First-principles data

At the r2SCAN+U shifted to the HSE06 gap level, In2UBr2Cl4 [C2/m, #12] shows a direct absorption onset at α = 1 μm⁻¹ of 3.14 eV, a calculated energy difference ΔE (absorption onset minus band gap) of 0.11 eV, a direct absorption onset at α = 10 μm⁻¹ of 4.80 eV, a direct absorption coefficient at 589 nm of 0.00 per μm and a photovoltaic efficiency limit of a 0.5 μm film from direct optical transitions of 1.9 %. At the r2SCAN+U level, MgCoP2O7 [P21/c] shows a density-of-states mass of conduction electrons of 27 mₑ, a 300 K effective density of conduction-band states NC of 3.5e+21 cm^-3, an energy of the next same-spin conduction band above the lowest conduction band of 0.09 eV, an effective hole mass for density of states calculations of 17 mₑ, a Nv at 300 K of 1.8e+21 cm^-3 and a valence-band separation Ev1 − Ev2 within the VBM spin channel of 0.10 eV. At the r2SCAN+rVV10 level, KNa2Ag3Cl6 [C2/m, #12] shows a mean net atomic charge of K from Bader analysis of 0.82 e, a mean net atomic charge of Na from Bader analysis of 0.88 e, a mean net atomic charge of Ag from Bader analysis of 0.61 e and a mean net atomic charge of Cl from Bader analysis of -0.74 e. At the r²SCAN level, pyrochlore-type scandium disilicate shows a density-of-states mass of conduction electrons of 13 mₑ, a 300 K effective density of conduction-band states NC of 1.1e+21 cm^-3, an energy of the next conduction band above the lowest one of 0.00 eV, a hole mass of 2.2 mₑ, an effective hole mass for density of states calculations of 10 mₑ and a Nv at 300 K of 8e+20 cm^-3.